First-principles data

Task: estimate the HSE06 result for AlGaInO6Sc (space group Cm) (at 2.5 GPa).
Answer: calculated band gap 4.37 eV

Q: What does PBEsol give for C15 Au2Na (-1.5% biaxial strain in the (001) plane)?
A: The lowest ω_opt(Γ) (< 0 if imaginary) is 49.80 cm⁻¹.

Task: estimate the PBEsol result for Ge4SiSn (space group Imm2) (-2% biaxial strain in the (001) plane).
Answer: largest Si–ligand distance in the first coordination shell 2.549 Å and out-of-plane strain ε⊥ for the (001) orientation 1.629 %

Q: What does LDA give for orthorhombic GeS (space group Pnma)?
A: The electron effective mass is 0.19 m_e.